Simulation summary

| Compound | Space group | System | Functional | Remark | Activation energy of diffusion at a fixed vacancy concentration [eV] |
|---|---|---|---|---|---|
| NiAl | Pm-3m | Mg migration by the vacancy mechanism, on Al's site, paired with a vacancy of Al | PBEsol on r2SCAN geometries | the same calculation in r2SCAN missed its lab check; an upper bound | 1.96 |